First-principles data

NbW [Cmme] was studied in DFT-PBE, where its cell length a equals 3.229 Å, its b lattice parameter equals 4.574 Å, its c equals 9.208 Å, its crystal density equals 13.52 g/cm3, its average nearest-neighbor distance ⟨dNN⟩ equals 2.760 Å and its shortest nearest-neighbor distance equals 2.721 Å.
P on the O site (PO) in rutile iridium(IV) oxide (1 in every 16 substituted) was studied in DFT (LDA) (remark: doubtful: it includes the strain energy of another functional's geometry), where its energy of substitution equals 3.20 eV.
A neutral Hf vacancy in HfPtSi2 [Pmn21] (32-atom cell, from the pure elements) was studied in DFT-PBEsol, where its formation energy equals 2.43 eV.
the WSiC2 (11-20) surface [R3m] (9.3-Å-thick slab) was studied in DFT-PBE, where its WF equals 4.61 eV.
the L12 AuCu3 (111) surface [Pm-3m] (8.6-Å-thick slab) was studied in PET-MAD-S 1.6 (machine-learned potential), where its surface energy equals 1.34 J/m².
Within DFT-PBE, BaPd2SbBi [Pmm2] (remark: without LO-TO splitting) is found to have a top zone-centre optical mode of 154 cm^-1.
KNaY4Cu2S8 [Amm2] was studied in r2SCAN+D3(BJ)-ATM, where its volume per atom equals 21.9 Å3/atom.
A neutral Ti vacancy (VTi) in B27 titanium monosilicide (32-atom supercell, Ti-rich conditions) was studied in PET-OMAD-S (machine-learned potential), where its formation energy equals 3.20 eV.